DFT results

r2SCAN gives tetragonal TlK2PO4 (space group I-42m, #121) a lowest optical phonon at the zone centre (negative if imaginary) of -80.26 cm⁻¹. PBEsol predicts that monoclinic Tl3TeBr (space group C2/m, #12) (+3% biaxial strain in the (100) plane) has a lowest optical phonon at the zone centre (negative if imaginary) of 16.36 cm⁻¹. MACE-MPA-0 (machine-learned potential) gives tetragonal AlMoV4 (space group P4/mmm, #123) a lowest optical phonon at the zone centre (negative if imaginary) of 89.15 cm⁻¹. r2SCAN predicts that trigonal ZnS (space group P3m1, #156) (+2% biaxial strain in the (10-10) plane) has a lowest optical phonon at the zone centre (negative if imaginary) of 27.48 cm⁻¹.